Within DFT-r2SCAN, In₃Y₂Si₂ (space group No. 12) is found to have an absorption of a small sphere in water (400 to 700 nm) of 12 μm²/μm³ and an absorption of a small sphere in water (700 to 1350 nm) of 3.9 μm²/μm³.
Within DFT-r2SCAN, InCd₂Ca (space group No. 63) is found to have an absorption of a small sphere in water (400 to 700 nm) of 11 μm²/μm³ and an absorption of a small sphere in water (700 to 1350 nm) of 4.5 μm²/μm³.
ZnAuAgSr (space group No. 160) was studied in DFT-r2SCAN, where its absorption of a small sphere in water (400 to 700 nm) equals 33 μm²/μm³ and its absorption of a small sphere in water (700 to 1350 nm) equals 4.6 μm²/μm³.
Within DFT-r2SCAN, Ag₄Mg₂La₃ (space group No. 12) is found to have an absorption of a small sphere in water (400 to 700 nm) of 31 μm²/μm³ and an absorption of a small sphere in water (700 to 1350 nm) of 4.4 μm²/μm³.
Within DFT-r2SCAN, GaCrMo (space group No. 107) is found to have an absorption of a small sphere in water (400 to 700 nm) of 8.5 μm²/μm³ and an absorption of a small sphere in water (700 to 1350 nm) of 2.8 μm²/μm³.
In₆Mg₅Sc (space group No. 71) was studied in DFT-r2SCAN, where its absorption of a small sphere in water (400 to 700 nm) equals 9.8 μm²/μm³ and its absorption of a small sphere in water (700 to 1350 nm) equals 2.8 μm²/μm³.
PdRhMg₄Si₂ (space group No. 187) was studied in DFT-r2SCAN, where its absorption of a small sphere in water (400 to 700 nm) equals 17 μm²/μm³ and its absorption of a small sphere in water (700 to 1350 nm) equals 5.8 μm²/μm³.
Within DFT-r2SCAN, Ga₂Ru₂YB (space group No. 123) is found to have an absorption of a small sphere in water (400 to 700 nm) of 15 μm²/μm³ and an absorption of a small sphere in water (700 to 1350 nm) of 7.4 μm²/μm³.